Formula, System, Functional, Result
cubic diamond (C), "Al–B defect pair (Al_C–B_C), charge -1, spin 1/2, about C3v symmetry, nucleus: C with 4 C at 1.52 to 1.54 Å, 3.68 Å from the atom with the most spin, mean of 3 alike", HSE06, isotropic ¹³C hyperfine coupling constant 13.6 MHz; axial component b of the carbon-13 hyperfine tensor (A∥ = a + 2b) 1.79 MHz; N↑ − N↓ in the atom's Voronoi cell 0.013 electrons; spin-up minus spin-down s occupation in the atom's PAW sphere 0.002 electrons; site-projected net spin of p character (PAW sphere) 0.007 electrons
4H-SiC, "Si-site Ag (Ag_Si), 4H polytype, charge 0, spin 3/2, on the hexagonal site of Si, about C3v symmetry, nucleus: C with 4 Si at 1.87 to 1.89 Å, 4.78 Å from the atom with the most spin, mean of 6 alike", DD-PBE0 on HSE06 geometries, isotropic ¹³C hyperfine coupling constant 4.05 MHz; axial component b of the carbon-13 hyperfine tensor (A∥ = a + 2b) 1.68 MHz; N↑ − N↓ in the atom's Voronoi cell 0.043 electrons